Calculated properties

[mBJ] GaAl5Sb3As3 [Pm]: calculated bandgap = 1.26 eV
[DFT (PBE)] NbTiO4(100) slab [Cmmm, no. 65], t_film = 6.7 Å: calculated bandgap = 0.00 eV